{"formula": "rhombohedral PbB₂ZrO₆", "sg": "R3̄, rhombohedral", "xc": "HSEsol", "theoretical band gap [eV]": 5.3}
{"formula": "monoclinic In₂AlGaTe₄", "sg": "Cm, monoclinic", "xc": "PET-OMAD-S (machine-learned potential)", "remark": "without LO-TO splitting", "highest zone-center phonon frequency [cm-1]": 303}
{"formula": "MnPdSeS3", "sg": "Cm", "case": "+1.6% uniaxial strain along [010]", "xc": "M06-SX", "largest spin moment on one atom [μB]": 3.772}
{"formula": "orthorhombic Cu₃In₂Ge", "sg": "Amm2, orthorhombic", "xc": "PBEsol", "volume [Å³/atom]": 16}
{"formula": "trigonal W₂SnS₆", "sg": "P3m1, trigonal", "xc": "rev-vdW-DF2", "volume [Å³/atom]": 19}
{"formula": "hexagonal GeSSe", "sg": "P6₃mc, hexagonal", "xc": "r2SCAN+rVV10", "shear modulus (Hill average) [GPa]": 24.96, "Young's modulus (Hill average) [GPa]": 61.75, "elastic constant C11 [GPa]": 149.9, "elastic constant C12 [GPa]": 43.30, "elastic constant C13 [GPa]": 11.40, "elastic constant C33 [GPa]": 30.37}
{"formula": "monoclinic SnTiBr₆", "sg": "C2/m, monoclinic", "xc": "DSH", "theoretical band gap [eV]": 1.9}
{"formula": "orthorhombic Cu₂MoSe₄", "sg": "Aem2, orthorhombic", "xc": "rev-vdW-DF2", "remark": "doubtful: it relaxed to a cell whose proportions differ from the given one's by over 8%", "volume [Å³/atom]": 22}